First-principles data

Task: estimate the r2SCAN result for Cs3GeSe3 in C2/m.
Answer: ρ_calc 4.25 g/cm^3, energy relative to the most stable decomposition products -13 meV/atom and cohesion energy 3.12 eV atom⁻¹

Q: What does r2SCAN give for orthorhombic intermetallic ZrVAl in Amm2, orthorhombic?
A: The ρ_calc is 5.31 g/cm^3, the energy relative to the most stable decomposition products is 61 meV/atom, the cohesion energy is 4.98 eV atom⁻¹ and the DOS at the Fermi level is 0.73 per eV per atom.